DFT results

Compound & Symmetry & System & Theory & Remark & Calculated energy band gap [eV] & lab value \\
\hline
orthorhombic CuK$_3$Si$_2$Sn$_2$ & Pmmn & - & HSE06 hybrid DFT & - & 1.25 & - \\
rhombohedral CdO$_2$Sr & R$\bar{3}$m & - & an optimally tuned hybrid with spin-orbit coupling & - & 3.60 & - \\
rhombohedral Ca$_2$O$_8$Pt$_3$ & R$\bar{3}$m & - & HSE06 hybrid DFT & - & 2.91 & - \\
orthorhombic AlLa$_3$O$_6$ & Cmc2$_1$ & - & HSE06 hybrid DFT & - & 5.80 & - \\
monoclinic AcBe$_2$LaO$_5$ & Cc & - & HSE06 hybrid DFT & - & 5.77 & - \\
orthorhombic MoO$_6$Y$_2$ & Ccce & - & HSE06 hybrid DFT & - & 3.99 & - \\
zinc-blende InP & - & without spin polarization & HSEsol & - & 1.41 & InP (F-43m): band gap = 1.35 eV (300 K) \\
ZnMo3Te4 & P1 & - & r2SCANh & - & 0.97 & - \\
orthorhombic BaSe$_7$Tl$_4$ & Pmn2$_1$ & - & HSE06 hybrid DFT & - & 0.99 & - \\
cubic NbV$_2$ & Fd$\bar{3}$m & - & revTPSS & - & 0.00 & - \\
monoclinic Cs$_2$GeTe$_4$Zn & C2/c & - & HSE06 hybrid DFT & - & 1.20 & - \\
tetragonal AgHg$_2$O$_{12}$Sr$_2$V$_3$ & I4$_1$/acd & - & r2SCAN meta-GGA & - & 2.19 & - \\
tetragonal B$_2$CNi$_2$Sc & P4/mmm & - & r2SCAN meta-GGA & - & 0.00 & B2CNi2Sc (I4/mmm): band gap = 0 eV (a metal, no gap) \\
monoclinic GaIn$_3$N$_{24}$Pa$_{12}$ & Cm & - & r2SCAN meta-GGA & - & 1.90 & - \\
Bi2MgTiO6 & R3 & - & HSEsol & - & 3.99 & - \\
monoclinic Hg$_2$S$_4$Tl$_2$Zn & C2/c & - & HSE06 hybrid DFT & - & 2.42 & - \\
rhombohedral AgO$_2$Y & R$\bar{3}$m & - & DD-r2SCANH with spin-orbit coupling & - & 4.54 & - \\
ZnAl2GeN4 & I-42m & - & DD-r2SCANH with spin-orbit coupling & - & 4.93 & - \\
tetragonal Au$_2$BeSe$_4$Si & I$\bar{4}$ & - & r2SCAN meta-GGA & - & 0.76 & - \\
Li5Sc4WIr4CuSn5 & I-4 & - & r2SCANh & - & 1.25 & - \\
orthorhombic B$_2$NiY & Pnma & - & r2SCAN meta-GGA & - & 0.00 & - \\
tetragonal SnTi$_2$W$_7$ & P4/mmm & - & HSE06 hybrid DFT & - & 0.00 & - \\
Ca3Al2Si3O12 & Ia-3d & - & HSE06 hybrid DFT & - & 7.07 & - \\
rhombohedral Se$_3$Te$_3$ & R3 & - & r2SCANh & - & 1.75 & Se0.5Te0.5 (alloy, P3121): optical gap = 0.75 eV (approximate, nominal composition, optical absorption) \\
monoclinic La$_2$O$_7$Si$_2$ & C2/m & - & HSE06 hybrid DFT & - & 6.22 & - \\
trigonal PbTbF$_5$ & P3m1 & - & HSE06 hybrid DFT & 4f levels left out & 5.20 & - \\
orthorhombic F$_5$InOZn$_2$ & Pmn2$_1$ & - & HSE06 hybrid DFT & - & 4.12 & - \\
orthorhombic AgAsNaSb & Pna2$_1$ & - & HSE06 hybrid DFT & - & 0.74 & - \\
orthorhombic In$_2$MoO$_9$Zn$_3$ & Cmcm & - & HSE06 hybrid DFT & - & 3.03 & - \\
tetragonal BeI$_4$Sr & I4$_1$/a & - & HSE06 hybrid DFT & - & 4.11 & - \\
Cs2AgNbTe4 & C2 & - & HSE06 hybrid DFT & - & 1.68 & - \\
monoclinic AlGaRb$_2$Sn$_4$ & Cc & - & r2SCAN meta-GGA & - & 0.53 & - \\